Computed values

Zr₆N₅ (space group C2/m), O_N center (site 1 of 3), 1 in 15
functional: hybrid DFT (HSE06)
density of states N(E) averaged over approximately EF ± 0.4 eV: 0.316 states/eV per atom

SrZnSi (space group P6₃/mmc)
functional: AM05
remark: doubtful: the average over energy may be far from the value at the Fermi level itself, and can even change the other way
density of states N(E) averaged over approximately EF ± 0.4 eV: 0.296 states/eV per atom

In₄TeSe₂S (space group P2/m)
functional: r2SCAN+D3(BJ)
atomic volume: 30.4 A^3/atom

Co₂NiAl₃ (space group P3m1), neutral Co_Ni center, 54-atom cell
functional: DFT-PBEsol
density of states N(E) averaged over approximately EF ± 0.4 eV: 0.719 states/eV per atom
DOS spin polarization near EF: -35.39 %
net spin magnetization integrated over the cell: 21.66 μB
largest on-site spin moment: 1.333 μB